Computed values

At the PBEsol ΔSCF on HSE06 geometries level, a Zr atom (bonded to 6 O at 2.09 to 2.44 Å and 1 Cl at 2.45 Å; bonded to the added Cl; 1.8 Å into the orthorhombic Hf0.5Zr0.5O2 from the interface) at an O vacancy with added Cl (charge -1; 0.6 Å into the orthorhombic Hf0.5Zr0.5O2 from the interface) in a stack of orthorhombic Hf0.5Zr0.5O2(100) film on an amorphous SiO2 substrate (remark: atoms' shifts narrowly missed their lab check; one small model of the interface; the alloy is an ordered stand-in) shows a Zr 3d BE shift with respect to the mean line of pristine o-Hf0.5Zr0.5O2 of -2.01 eV, a ΔEIS(Zr 3d) relative to the mean line in defect-free o-Hf0.5Zr0.5O2 of -1.31 eV and a total minus initial-state Zr 3d binding-energy shift, both referenced to the average inside orthorhombic Hf0.5Zr0.5O2 without the defect of -0.70 eV.